{"compound": "Ca₃SrF₈", "space_group": "Pm3̄m, No. 221", "method": "PET-OMAD-S (machine-learned potential)", "alloy formation enthalpy from the Fm3̄m parent compounds CaF₂ and SrF₂ [meV per atom]": 11.08}
{"compound": "CaSr₃F₈", "space_group": "Pm3̄m, No. 221", "method": "optB88-vdW", "remark": "doubtful: it includes the strain energy of another functional's geometry", "alloy formation enthalpy from the Fm3̄m parent compounds CaF₂ and SrF₂ [meV per atom]": 12.18}